Calculated properties

Compound, Space group, Theory, Volume-specific absorption cross-section σ_abs/V of a small sphere in H₂O (400–700 nm) [μm²/μm³], Volume-specific absorption cross-section σ_abs/V of a small sphere in H₂O (700–1350 nm) [μm²/μm³]
TiFeGe, I4/mmm, r²SCAN, 15, 5.4